Simulation summary

WCrSi [I4/mmm], (001) face, slab: large / RPBE / energy of adsorption of CO (GGA-RPBE): -0.55 eV
Rb4Ge12Si11 [Pm-3n] / r2SCAN+rVV10 / volume per atom: 22.1 Å³/atom
BaAl3O(BO3)3 [P213] / r²SCAN / density: 2.75 g cm⁻³ / decomposition energy (negative if stable): 67 meV/atom / E_coh per atom: 6.50 eV atom⁻¹
NaCaPt6Cu2B2 [P6/mmm], (10-10) face / r²SCAN / γ_surf: 1.53 J/m²
Cu(HSO4)2 [P-1] / r2SCAN+U+rVV10 (remark: the magnetic order is undecided) / maximum local magnetic moment: 0.78 μ_B / saturation magnetization: 0.00 T / energy of the lowest non-ferromagnetic order relative to the ferromagnetic state: 0.0 meV per magnetic atom
Sr3BiCuTi3O12 [R3c] / r²SCAN / net magnetic moment μ: 0.00 μB/atom
Bi2Mo3O12 [P-4] / r2SCAN+rVV10 / ΔH_f: -1.91 eV atom⁻¹
wurtzite AlN, (10-10) face / G0W0 from r2SCAN, with the vacuum from r2SCAN / G0W0 ionization potential: 7.48 eV / G0W0 electron affinity: 1.11 eV [lab value: AlN (P63mc): ionisation energy = 9.5 eV (air-exposed epitaxial film, unchanged after sputter and anneal, synchrotron ARUPS); AlN (wurtzite, P63mc): electron affinity = 1.9 eV (298 K)]
Sc6V24C25 [P4/m], H in an interstitial position / r²SCAN / E_b of one added H atom: 0.45 eV / ΔV on adding one H atom: 0.3 Å3 / change in total magnetization of the cell upon insertion of one H atom: 0.00 μ_B
Nb6O [P-1] / r²SCAN / ΔH_f: -0.61 eV atom⁻¹
GaHfSe3 [R-3] / G0W0 from r2SCAN (with r2SCAN's spin-orbit coupling added) / calculated lowest direct energy gap at the G0W0 level including spin–orbit interaction: 1.52 eV / calculated ΔE_g (direct minus fundamental, SOC-corrected G0W0): 0.25 eV
CsZr2AlSiTe2 [I-4m2] / r2SCAN+rVV10 / volume per atom: 25.7 Å³/atom
Na3CdSbO5 [P-1] / r²SCAN / modulus of rigidity (G): 52 GPa / Young's modulus: 130 GPa
MnTi4O10 [I41/a] / HSE / calculated VBM–CBM gap: 3.43 eV
MgCd3Te4 [I-42m] / HSE / calculated VBM–CBM gap: 2.01 eV
NiPd2Ag2Al2 [I4/mmm] / r²SCAN / net magnetic moment μ: 0.00 μB/atom